HSE gives Mg2S2SeZn (space group Cmc21) a calculated direct band gap of 3.78 eV, a bandgap calculated with spin–orbit coupling (SOC) of 3.71 eV, a density ρ of 3.11 g/cc and an energy relative to competing phases of 29 meV atom⁻¹.
HSE predicts that O8Re2Tl (space group P-1) has a calculated direct band gap of 3.32 eV and a bandgap calculated with spin–orbit coupling (SOC) of 3.24 eV.
HSE predicts that CuNbSe2 (space group P63mc) has a calculated direct band gap of 1.58 eV and a bandgap calculated with spin–orbit coupling (SOC) of 0.61 eV.
HSE gives ordered Cd0.5Zn0.5Te (space group Pna21) a calculated direct band gap of 1.92 eV and a bandgap calculated with spin–orbit coupling (SOC) of 1.62 eV.
HSE predicts that Ba6O16Sn5 (space group I4/mmm) has a calculated direct band gap of 3.08 eV and a bandgap calculated with spin–orbit coupling (SOC) of 2.79 eV.
HSE gives Ba3O5 (space group I4mm) a calculated direct band gap of 3.24 eV and a bandgap calculated with spin–orbit coupling (SOC) of 2.99 eV.
HSE gives N4W2Zr (space group Pbcn) a calculated direct band gap of 1.57 eV and a bandgap calculated with spin–orbit coupling (SOC) of 1.23 eV.
HSE predicts that B2SSi (space group I-42d) has a calculated direct band gap of 1.99 eV.